Q: What does crystal optics for second-harmonic generation (r²SCAN's bands, shifted to HSE06's gap) give for SrTeO3 (space group #1) (wavelength: 1064)?
A: The walk-off of the best phase-matched direction at 1064 nm is 1.0 degrees, the birefringence at 1064 nm is 0.060 and the shortest phase-matched harmonic is 428 nm.

Q: What does crystal optics for second-harmonic generation (r²SCAN's bands, shifted to HSE06's gap) give for ZnTiWO6 (space group #146) (wavelength: 1064)?
A: The walk-off of the best phase-matched direction at 1064 nm is 3.1 degrees, the birefringence at 1064 nm is 0.120 and the shortest phase-matched harmonic is 438 nm.